DFT results

the gas-phase dissociation Sn(NHMe)(NEtMe) → Sn(NHMe) + NEtMe by r²SCAN-D4//ωB97X-D3(BJ) (remark: not checked against measurements) → bond dissociation energy at 0 K 2.43 eV
loss of OH from As(OH)₃ to give As(OH)₂ in the gas phase by r²SCAN-D4//ωB97X-D3(BJ) (remark: not checked against measurements) → bond dissociation energy at 0 K 3.78 eV
the gas-phase dissociation InH2Cl → InHCl + H by B2GP-PLYP-D3(BJ)//ωB97X-D3(BJ) (remark: not checked against measurements) → bond dissociation energy at 0 K 2.82 eV
the gas-phase dissociation ZnFCl → ZnF + Cl by PBE0-D3(BJ)//ωB97X-D3(BJ) (remark: not checked against measurements) → bond dissociation energy at 0 K 4.31 eV
the gas-phase dissociation Mn(OH)(CO)3 → Mn(CO)3 + OH by B2GP-PLYP-D3(BJ)//ωB97X-D3(BJ) (remark: not checked against measurements; the double hybrid and the other functionals disagree; spin-contaminated) → bond dissociation energy at 0 K 5.18 eV
the gas-phase dissociation MoH2Cl3 → MoHCl3 + H by PBE0-D3(BJ)//ωB97X-D3(BJ) (remark: not checked against measurements) → bond dissociation energy at 0 K 1.83 eV
loss of CO from Mo(CO)₅(PH₃) to give Mo(CO)₄(PH₃) in the gas phase by B2GP-PLYP-D3(BJ)//ωB97X-D3(BJ) (remark: not checked against measurements) → bond dissociation energy at 0 K 1.78 eV
reaction CF₃SO₃H(g) → CF₃SO₃(g) + H(g), parent molecule: trifluoromethanesulfonic acid by CCSD(T)//ωB97X-D3(BJ) (remark: not checked against measurements) → bond dissociation energy at 0 K 4.71 eV
reaction GeH₂(OH)₂(g) → GeH(OH)₂(g) + H(g) by CCSD(T)//ωB97X-D3(BJ) (remark: not checked against measurements) → bond dissociation energy at 0 K 3.57 eV
reaction MnO₃Cl(g) → MnO₂Cl(g) + O(g) by ωB97M-V//ωB97X-D3(BJ) (remark: not checked against measurements; unsure, as CCSD(T) disagrees; the double hybrid and the other functionals disagree; a ground state's spin is unsure) → bond dissociation energy at 0 K 2.48 eV
the gas-phase dissociation PdH(acac) → PdH + acac, acac: acetylacetonato by r²SCAN-D4//ωB97X-D3(BJ) (remark: not checked against measurements) → bond dissociation energy at 0 K 2.78 eV
the gas-phase dissociation TaH2F3 → TaH2F2 + F by CCSD(T)//ωB97X-D3(BJ) (remark: not checked against measurements) → bond dissociation energy at 0 K 5.77 eV
gas-phase dissociation YCl3(NHMe2) → YCl3 + HNMe2 by r²SCAN-D4//ωB97X-D3(BJ) (remark: not checked against measurements) → bond dissociation energy at 0 K 1.66 eV
reaction CCl₂Br(g) → CClBr(g) + Cl(g) by CCSD(T)//ωB97X-D3(BJ) (remark: not checked against measurements) → bond dissociation energy at 0 K 2.80 eV
gas-phase dissociation AlH2Et → AlH2 + C2H5 by B2GP-PLYP-D3(BJ)//ωB97X-D3(BJ) (remark: not checked against measurements) → bond dissociation energy at 0 K 3.18 eV
gas-phase dissociation GeH(OMe)2 → Ge(OMe)2 + H by r²SCAN-D4//ωB97X-D3(BJ) (remark: not checked against measurements) → bond dissociation energy at 0 K 1.21 eV